DFT results

With r²SCAN, we obtain for trigonal Ga$_{3}$P$_{2}$Sb in P3m1 a computed energy separation between the highest filled and lowest empty states of 0.000 eV.
With LDA, we obtain for the (110) surface of Ti3MoCo2 in Fmm2 (6.4 Å film) a work function of 4.32 eV.
With PBE, we obtain for the (001) surface of marcasite FeTe2 in Pnnm (3.9 Å film) (remark: doubtful) a surface energy of 0.74 J/m2.
With r2SCAN+D3(BJ), we obtain for a neutral missing Sb atom (site 2 of 4) in triclinic Sb$_{4}$Se$_{3}$Te$_{3}$ in P1 (30-atom host supercell, chemical potentials taken from the elemental phases) (remark: doubtful) a formation enthalpy of 1.49 eV.